Calculated properties

formula; symmetry; method; volume [Å³ per atom]
Sc6CuP2; P-62m; r²SCAN+D3(BJ)-ATM; 18.9